{"compound": "MgCoAl4", "space_group": "Pmma", "system": "(211) surface, no spin", "method": "r2SCAN", "E_surf [J/m^2]": 1.32}
{"compound": "infinite-layer CaCuO2(101)", "method": "r2SCAN+rVV10", "E_surf [J/m^2]": 1.40}
{"compound": "Sr2ZnWO6", "space_group": "I4/m", "system": "(101) surface", "method": "r2SCAN", "remark": "may be polar", "E_surf [J/m^2]": 1.71}
{"compound": "CaPb16Zn3Ti4Nb8O48(011)", "space_group": "Cm", "method": "r2SCAN", "remark": "perhaps lowered by a distortion", "E_surf [J/m^2]": 0.91}
{"compound": "RbK2ScV2O8(0001)", "space_group": "P-3m1", "method": "r2SCAN", "remark": "may be polar", "E_surf [J/m^2]": 0.81}
{"compound": "LuAgS2 (lutetium silver sulfide)", "space_group": "I4_1/amd", "system": "(001) facet", "method": "r2SCAN+rVV10", "E_surf [J/m^2]": 0.65}
{"compound": "tetragonal Mg2TiO4(103)", "method": "r2SCAN", "remark": "may be polar", "E_surf [J/m^2]": 1.57}
{"compound": "Ga8BiSb7 (gallium bismuth antimonide)", "space_group": "F-43m", "system": "(110) facet", "method": "r2SCAN+rVV10", "E_surf [J/m^2]": 0.66}